Calculated properties

BN (boron nitride) (space group #186), wurtzite structure, in tension along [0001], other stresses relaxed by r2SCAN meta-GGA -> small-strain Young's modulus 1051 GPa
amorphous In-Ga-Zn oxide (In:Ga:Zn = 2:3:1), O atom (bonded to 1 In, 2 Ga and 1 Zn at 1.88 to 2.32 Å), defect-free, quenched sample 8 by r2SCAN meta-GGA (remark: such values missed their lab check; a learned potential made the glass) -> NQCC C_Q for ¹⁷O 2.35 MHz, asymmetry parameter of the nuclear quadrupole interaction 0.68
Σ3 (112)[1-10] symmetric tilt CSL boundary in CsCl-type IrAl with Ir substituted by Ag, substituting on the most open Ir site, one solute atom per 0.88 nm² by r2SCAN meta-GGA (remark: not checked against measurements) -> solute binding energy relative to a substitutional site in bulk IrAl, negative if bound 0.02 eV
amorphous In-Ga-Zn oxide (In:Ga:Zn = 2:1:2), O atom (neighbours Ga at 1.88 Å (which has 4 O), In at 2.06 Å (5 O), In at 2.30 Å (6 O); 2.24 Å from the defect) at an O vacancy (charge +2; the missing O was bonded to 2 In and 1 Ga; nearest metals Ga at 2.0 Å, In at 2.2 Å, In at 2.5 Å, Ga at 3.3 Å and Zn at 3.6 Å) by r2SCAN meta-GGA (remark: such values missed their lab check; a learned potential made the glass; includes a lasting rearrangement of the glass) -> NQCC C_Q for ¹⁷O 2.63 MHz, asymmetry parameter of the nuclear quadrupole interaction 0.24
a-InGaZnO (In:Ga:Zn = 5:1:3), O atom (bonded to 3 In and 1 Zn; to 4 In and 1 Zn without the defect; 2.68 Å from the defect) at interstitial H (charge -1; as H on metal; nearest metals In at 1.8 Å, In at 2.0 Å, Zn at 2.5 Å, Zn at 2.7 Å and In at 2.9 Å) by HSE06 on r2SCAN geometries (remark: such values missed their lab check; a learned potential made the glass; usually not the lowest form at this charge) -> NQCC C_Q for ¹⁷O 3.61 MHz
hydroxylated α-cristobalite SiO2(101) (single silanols, 4.9 OH/nm²), N atom (in C4H13MoN2O; bonded to 2 C and Mo; one of 2 alike) of the adsorbed product of the step O-Mo(NMe2)3* + H2O → O-Mo(NMe2)2(OH)* + HNMe2 (earlier: Mo(NMe2)4 binds at O-H and loses NMe2 as HNMe2), coverage 0.61 per nm² by HSE06 ΔSCF on r2SCAN+rVV10 geometries (remark: not checked against measurements; not fully relaxed in its magnetic state; the product may have lower forms) -> core-level N 1s binding-energy shift relative to N bonded to 2 C and Mo in gaseous Mo(NMe2)4 0.74 eV
amorphous ZrF4, reaction ZrH2* + 2 F* → Zr vacancy + ZrH2F2(g) at a top Zr atom (originally bonded to 6 F), 1.39 nm² cell by RPBE//r2SCAN+rVV10 (remark: not checked against measurements; one site of one small amorphous model) -> energy cost of releasing the etch product from the surface into the gas phase 1.65 eV
SiH2I2* → SiHI2* + H* on Cl-precovered, Si-terminated TaSi2(10-12) (9.2 Cl/nm²), 1.53 nm² cell by harmonic transition-state theory on optB88-vdW//rev-vdW-DF2 (remark: the same calculation in rev-vdW-DF2 missed its lab check on clean surfaces' barriers; the surface itself rearranges; the layer rearranges into a lower form than its reference; it may split as it lands; the layer has a lower arrangement that the search missed; counts from the reactant's rearranged layer; the top may be too high, as its layer is in a higher form than the reactant's; may include a further rebuilding of the surface; the layer is metastable) -> log10 of the forward rate coefficient in s⁻¹ at 200 °C -7.9, log10 of the forward rate coefficient in s⁻¹ at 300 °C -4.3, log10 of the forward rate coefficient in s⁻¹ at 400 °C -1.7